First-principles data

GGA-PBEsol predicts that BaSrZnAs$_{2}$ in No. 36 has a lattice constant a of 4.377 Å, a lattice constant b of 16.90 Å, a lattice constant c of 7.517 Å, a density of 5.258 g/cm³ and a mean distance to the nearest neighbour of 2.804 Å. DFT-LDA predicts that YTi3 in Cmcm has a density of states within about 0.2 eV of the Fermi level of 1.084 states/eV per atom. r2SCAN meta-GGA predicts that Ti$_{3}$Ge$_{4}$Si$_{2}$ in No. 21 has a resistivity at 300 K of 18 μΩ cm. MACE-MPA-0 (machine-learned potential) gives Zr$_{2}$In in No. 194 a bulk modulus of 98 GPa. PET-OMAD-S (machine-learned potential) gives ZnHgSn$_{2}$P$_{3}$Sb in No. 1 a shear modulus (Hill average) of 27.15 GPa, a Young's modulus (Hill average) of 70.83 GPa, a Poisson's ratio (Hill average) of 0.304, a longitudinal speed of sound in a polycrystal of 4.062 km/s, a transverse speed of sound in a polycrystal of 2.155 km/s and an elastic Debye temperature of 243.6 K. BEEF-vdW predicts that YNi$_{3}$Au$_{2}$ in No. 191 has a density of states within about 0.2 eV of the Fermi level of 0.888 states/eV per atom. HISS gives Zr$_{2}$Ta$_{2}$SiGe in No. 74 a volume of 18 Å³/atom. TASK gives Zr$_{2}$WS$_{2}$Se$_{4}$ in No. 156 a theoretical band gap of 0.0 eV. vdW-DF3-opt1 gives Rb2Mg2PBi in P4mm a theoretical band gap of 0.5 eV. r2SCAN meta-GGA predicts that NbRu2Pt in P4/mmm has a resistivity at 300 K of 12 μΩ cm. GGA-PBEsol gives In$_{3}$PTe$_{2}$ in No. 139 a volume of 26 Å³/atom. r2SCAN meta-GGA predicts that GeSi11 in Pmm2 (remark: without LO-TO splitting) has a highest zone-center phonon of 514 cm-1. GGA-PBEsol predicts that CoNi3Cu8 in P-3m1 has a theoretical band gap of 0.0 eV. GGA-PBEsol gives LiInS$_{2}$ in No. 141 an elastic constant C33 of 80.97 GPa, an elastic constant C44 of 34.29 GPa, a Poisson's ratio (Hill average) of 0.223, a longitudinal speed of sound in a polycrystal of 4.949 km/s, a transverse speed of sound in a polycrystal of 2.955 km/s and an elastic Debye temperature of 367.8 K. mTASK gives KTlCd$_{2}$F$_{4}$Cl$_{2}$ in No. 107 (under an applied pressure of 1 GPa) a theoretical smallest direct gap of 5.599 eV. GGA-PBEsol gives MgCdZn3Se5 in R3m a hole mass (harmonic mean over directions) of 0.320 m_e, a shear modulus (Hill average) of 21.23 GPa, a Young's modulus (Hill average) of 56.70 GPa, an elastic constant C11 of 86.53 GPa and an elastic constant C12 of 44.25 GPa.